According to DFT (PBEsol), a neutral Pd vacancy (site 8 of 8) in AgAu<sub>2</sub>Pd<sub>4</sub> (space group P1) (28-atom cell) has a density of states within about 0.4 eV of the Fermi level of 1.024 states/eV per atom.
At the vdW-DF2 level, Ge substituting for Ga in F<sub>6</sub>GaNi (space group R-3) (1 in 4) shows a density of states within about 0.4 eV of the Fermi level of 0.271 states/eV per atom, a spin polarisation near the Fermi level of 49.55 %, a net spin moment of the cell of 5 μB and a largest spin moment on one atom of 1.370 μB.